Y2NiIrGa4 (Amm2) / DFT (r2SCAN) / CIELAB lightness: 78 / redness (a*): -1 / CIELAB yellow-blue coordinate b*: 8 / metric chroma C*ab: 8
fcc silver / DFT (r2SCAN) / CIELAB lightness: 99 / redness (a*): 0.00 / CIELAB yellow-blue coordinate b*: 1 / metric chroma C*ab: 1